formula  space group  system  theory  remark  result
monoclinic Ba2HgO2Cl2  C2/m  (001)-oriented surface  band alignment (HSE06, as a correction to r2SCAN+rVV10)  -  HSE06 min(CBO, VBO) vs. GaAs 1.17 eV; HSE06 valence band offset (hole barrier) from GaAs at the most stable surface 1.17 eV; HSE06 conduction band offset relative to GaAs for the most stable surface 2.44 eV
tetragonal Sr2CaTi3O9  P4/mmm  (110)-oriented surface  band alignment (HSE06, as a correction to r2SCAN+rVV10)  about 0.4 eV more on a face of like energy; the crystal distorts in a learned potential  HSE06 min(CBO, VBO) vs. GaAs 0.03 eV